Calculated properties

ordered W0.25Mo0.75Te2 [Pm] by PET-OMat-S (machine-learned potential) (remark: doubtful: it includes the strain energy of another functional's geometry) → enthalpy of formation -0.19 eV/atom
ordered PtGe0.5Si0.5 [Pmma] by r2SCAN (remark: doubtful: it includes the strain energy of another functional's geometry) → enthalpy of formation -0.47 eV/atom
KTl2VF6 [P-1] by PBE+U → enthalpy of formation -2.77 eV/atom
ZrMo3N4 [P-3m1] by r2SCAN → enthalpy of formation -0.71 eV/atom
ordered Ge0.5Si0.5O2 [C2] by PBE → enthalpy of formation -2.08 eV/atom
NaGdVO4 [Pbcm] by PBE+U → enthalpy of formation -2.92 eV/atom
PdNiAuZn [P4222] by PBE (remark: doubtful: it includes the strain energy of another functional's geometry) → enthalpy of formation -0.17 eV/atom
WC-type hafnium(III) nitride by r2SCAN (remark: doubtful: it includes the strain energy of another functional's geometry) → enthalpy of formation -1.48 eV/atom [lab value: HfN (B1, Fm-3m): formation enthalpy -88.2 kcal/mol (298 K)]
TlAlPAs [Pmm2] by PBEsol → enthalpy of formation -0.13 eV/atom
C15 NaPt2 [Fd-3m] by AM05 → enthalpy of formation -0.26 eV/atom
ordered Cs0.5K0.5Br [P-3m1] by PBE → enthalpy of formation -1.83 eV/atom
VFe6Co5 [Cmmm] by PBE (remark: doubtful) → enthalpy of formation -0.07 eV/atom